* Pb3P4O13 [P-1]: r2SCAN shifted to the HSE06 gap direct optical absorption onset E_onset at 1 μm⁻¹ 5.66 eV, calculated blueshift of the absorption onset from the bandgap 0.20 eV, direct optical absorption onset E_onset at 10 μm⁻¹ 6.06 eV, direct contribution to the absorption coefficient at 589 nm 0.00 per μm, ideal solar conversion efficiency of a 0.5 micron thick PV cell without phonon-assisted absorption 0.0 %
* MgSc2HfN4 [P2/m]: HSE06 calculated band-gap energy 0.74 eV